Crystal	Space group	Theory	Wavenumber of the lowest-lying optical phonon at the Brillouin zone centre (negative if imaginary) [1/cm]
Pr2CuN3	Immm	SevenNet-0 (machine-learned potential)	103.8